With B2GP-PLYP-D3(BJ)//ωB97X-D3(BJ), we obtain for the gas-phase dissociative electron attachment e⁻ + WH2F3 → WHF3 + H⁻ (remark: not checked against measurements) a thermochemical threshold energy at 0 K of 1.59 eV. Calculations on a Zn atom (in C2H5Zn; bonded to C, and to 2 Ru of the surface) of reacted ZnEt2 (split into C2H5Zn (on Ru) and C2H5 (on Ru)) on bare, unpassivated (110) RuAl (adsorbed at a surface density of 1.00 × 10¹⁴ per cm²) with PBEsol ΔSCF on r²SCAN+rVV10 geometries (remark: its lab check passed, but had no case like this; its calibration, in a metal, may not carry over; other products may be lower) yield a core-level Zn 2p3/2 binding energy (from the Fermi level, calibrated to one measured line) of 1020.87 eV. Calculations on the reaction O-H* + O-WCl4* → (O)2WCl3* + HCl (later ligand exchange; following O-H* + WCl5 → O-WCl4* + HCl; the grafted W is bonded to one O and one OH of the surface) on amorphous SiO<sub>2</sub> surface with an OH density of 4.1 nm⁻² (lateral cell area of 1.45 nm²) with transition-state theory on rev-vdW-DF2//r²SCAN+rVV10 (remark: r2SCAN+rVV10 missed its lab check on barriers; a higher saddle may lie on the way; a lower path may exist; one patch of a glass that a learned potential made; the products lie above the transition state) yield a log10 of the rate constant of crossing the barrier in s⁻¹ (100 °C) of 5.7, a log10 of the rate constant of crossing the barrier in s⁻¹ (200 °C) of 7.1, a log10 of the rate constant of crossing the barrier in s⁻¹ (300 °C) of 8.1 and a log10 of the rate constant of crossing the barrier in s⁻¹ (400 °C) of 8.7. Calculations on gaseous SiMe(OMe)3 (name: trimethoxy(methyl)silane) with r²SCAN-D4//ωB97X-D3(BJ) (remark: not checked against measurements) yield a vertical ionization energy of 9.39 eV and an adiabatic ionization energy of 8.94 eV. With ωB97M-V//r²SCAN+rVV10, we obtain for the reaction PH3(g) + H* → PH2* + H2(g) (exchange with a surface group; the two bonds swap partners) at a surface Si atom on H-covered Si(001)-2×1, strained by +1.5% in its plane (2.44 nm² cell) (remark: not checked against measurements) an adsorption energy before reaction (negative if bound) of -0.31 eV, a reaction energy (from the separated reactants to the separated products) of -0.20 eV, a reaction energy (from the separated reactants to the adsorbed products, before desorption) of -0.25 eV and a desorption energy of the gaseous product of 0.05 eV. Calculations on a wurtzite GaN(0001) capacitor with short-circuited Ni(111) electrodes (t<sub>FE</sub> = 8 cation layers, Ni (FCC) strained to match the FE, single domain, abrupt metal/FE interfaces) with HSE06 band edges on the r²SCAN+rVV10 line-up (remark: this method missed its lab check; in GaN, electron barriers came out too high and hole barriers too low) yield an electron barrier (interface that the polarization points away from) of 1.24 eV, an electron barrier (interface that the polarization points toward) of 1.78 eV, a hole barrier (interface that the polarization points away from) of 1.99 eV and a hole barrier (interface that the polarization points toward) of 1.45 eV. Calculations on a random O atom in In-Ga-Zn oxide (amorphous, 1:1:2 metal atomic ratio) (in the absence of defects) with r²SCAN with half a core hole (remark: such values missed their lab check; a learned potential made the glass) yield an onset of the O K-edge absorption (where the cross-section reaches 0.25 Mb, with 1 eV broadening, calibrated to ZnO's measured peak, mean over 32 sites) of 532.03 eV, an onset of the O K-edge absorption (where the cross-section reaches 0.25 Mb, with 1 eV broadening, calibrated to ZnO's measured peak, lowest of 32 sites) of 531.17 eV, an onset of the O K-edge absorption (where the cross-section reaches 0.25 Mb, with 1 eV broadening, calibrated to ZnO's measured peak, highest of 32 sites) of 532.82 eV, a scatter (1σ) of the onset of the O K-edge absorption (over 32 sites) of 0.43 eV, an onset of the O K-edge absorption (where the cross-section reaches 0.25 Mb, with 1 eV broadening, calibrated to ZnO's measured peak, mean over the 3 sites where it's bonded to 2 Ga and 1 Zn) of 532.67 eV and an onset of the O K-edge absorption (where the cross-section reaches 0.25 Mb, with 1 eV broadening, calibrated to ZnO's measured peak, mean over the 4 sites where it's bonded to 1 Ga and 2 Zn) of 532.32 eV. With ωB97M-V/SMD//B3LYP-D4, we obtain for Ge-Si cleavage by aqueous HO<sub>2</sub>⁻ (O-O bond preserved) in a Ge(SiH<sub>3</sub>)(OH)<sub>2</sub>-SiH<sub>3</sub> cluster representing SiGe (explicit solvation by 3 further H2O, 1 mol dm⁻³ etchant, by an associative mechanism) (remark: this method missed its lab check; no saddle was found, so a constrained structure stands in for it) a Gibbs energy of the first transition state relative to the separated reactants (Ge-O forms, 25 °C) of 25.7 kJ/mol.